Relaxed structures from a DFT study of the aqueous cleavage of the Y-O bond of YCl2(H2O)-OY(OH)2(H2O) (a cluster model of Y2O3) by HF with H3O⁺; 3 further explicit waters, its parts already together

They can include metastable forms and fragments. Learned potentials proposed many of the starting structures.

An intermediate (2 Cl, 1 F, 16 H, 9 O and 2 Y atoms, charge +1, singlet), relaxed in B3LYP-D4 in a continuum of water:
30
pbc="F F F"
O -3.075 1.738 -0.38
Y -0.973 0.839 0.297
O 1.086 1.913 -0.172
O -0.797 1.098 -2.073
O -0.371 -1.218 -0.32
Y 1.771 -1.656 -1.017
O 1.727 -3.835 0.065
Cl 0.873 -3.152 -3.052
Cl 4.36 -1.978 -1.643
F 2.314 -1.055 0.998
O 1.689 0.29 -2.099
O -2.597 -0.253 1.681
O 0.345 0.142 2.16
O -1.203 2.688 1.822
H -3.119 2.347 -1.134
H 1.721 1.938 0.559
H 1.515 1.373 -0.915
H -1.418 0.56 -2.588
H 1.775 -4.655 -0.452
H 2.259 -3.991 0.862
H -0.692 -1.913 0.274
H -2.282 -0.969 2.256
H 2.305 0.535 -2.803
H -3.711 2.069 0.273
H 0.129 0.763 -2.301
H -3.41 -0.585 1.267
H 1.157 -0.319 1.797
H 0.664 0.82 2.775
H -0.448 2.954 2.372
H -1.591 3.513 1.49

The products' complex (2 Cl, 1 F, 16 H, 9 O and 2 Y atoms, charge +1, singlet), relaxed in B3LYP-D4 in a continuum of water:
30
pbc="F F F"
O 0.845 0.498 1.975
Y 0.417 1.744 0.041
O -1.626 1.018 -0.144
O -0.064 3.425 -1.57
O 1.341 0.264 -1.258
Y -0.74 -3.049 0.488
O 1.11 -2.203 -0.67
Cl 0.886 -4.932 1.372
Cl -2.969 -4.078 1.445
F -0.448 -1.709 2.12
O -0.242 3.44 1.656
O 2.466 2.968 0.327
O -1.843 -1.426 -0.74
O -1.15 -4.349 -1.504
H 1.761 0.345 2.254
H -2.405 1.381 0.299
H -0.48 3.147 2.55
H 0.411 4.271 -1.594
H 1.998 -2.541 -0.484
H 1.215 -1.206 -0.928
H 1.646 0.393 -2.166
H 2.495 3.866 0.692
H -0.919 4.088 1.404
H 0.365 -0.375 2.067
H -0.976 3.617 -1.842
H 3.209 2.904 -0.295
H -1.807 -0.414 -0.503
H -2.644 -1.589 -1.259
H -0.582 -4.188 -2.275
H -1.269 -5.311 -1.459

The reactants' complex (2 Cl, 1 F, 16 H, 9 O and 2 Y atoms, charge +1, singlet), relaxed in B3LYP-D4 in a continuum of water:
30
pbc="F F F"
O -3.068 1.377 -0.069
Y -0.782 1.409 0.558
O 1.566 1.442 0.424
O -0.391 1.951 -1.693
O -0.775 -0.717 -0.001
Y 0.686 -1.673 -1.45
O 1.97 -2.062 0.499
Cl -1.081 -1.773 -3.417
Cl 2.6 -3.029 -2.71
F 2.063 -0.298 2.316
O 1.563 0.287 -1.98
O -0.296 -3.793 -0.776
O -0.272 0.607 2.712
O -1.571 3.293 1.758
H -3.35 0.849 -0.834
H 1.919 0.827 1.123
H 1.798 1.03 -0.457
H -1.13 1.818 -2.307
H 2.839 -2.486 0.442
H 2.022 -1.384 1.247
H -1.326 -1.334 0.502
H -0.608 -4.434 -1.434
H 2.256 0.423 -2.641
H -3.6 2.189 -0.088
H 0.367 1.346 -2.002
H 0.188 -4.313 -0.115
H 0.655 0.2 2.691
H -0.294 1.221 3.462
H -1.542 3.297 2.729
H -2.403 3.73 1.512
